First-principles data

LaInO (P4/nmm) | HSE | density 6.02 g/cm³ | energy above competing phases 90 meV/atom
orthorhombic Ti3B4 (Immm) | anisotropic Eliashberg theory in r2SCAN | superconducting temperature by anisotropic Eliashberg theory in r2SCAN, with any correction for spin-orbit coupling 0.0 K
corundum-type vanadium sesquioxide (R-3c) | harmonic phonons in HSE06 (with PBEsol+U's Born charges) | root-mean-square displacement of V along one axis at 298 K by HSE06 0.057 Å | mean frequency of V's vibrations by HSE06 291 cm⁻¹
monoclinic Hg3Se2S (Cc) | HSE | computed band gap 0.0 eV
Ca3PdSi3 (C2/m), (20-1) surface | r²SCAN | work function 2.4 eV
Y4Co3Cu (Pmm2) | r²SCAN | spin polarisation of the current, negative for the minority spin 0.00 % | lowest plasma frequency of any direction 1.43 eV | highest plasma frequency of any direction 1.76 eV | resistivity times mean free path 42.1 10⁻¹⁶ Ω m² | resistivity times mean free path, along the best axis 37.1 10⁻¹⁶ Ω m² | resistivity times mean free path, along the worst axis 50.5 10⁻¹⁶ Ω m²
Ba2Ta2O7 (Cmcm) | r²SCAN | free path beyond which half of the heat is carried at 300 K by the Boltzmann equation in r2SCAN 7.6 nm | mean lattice thermal conductivity with one isotope of each element at 300 K by the Boltzmann equation in r2SCAN 3.47 W/(m K) | share of the heat-carrying phonons' scattering that is by four-phonon collisions at 300 K by the Boltzmann equation in r2SCAN 6.9 %
hexagonal TbCdSn (P6_3/mmc), (11-20) surface | r²SCAN | surface energy 1.0 J/m²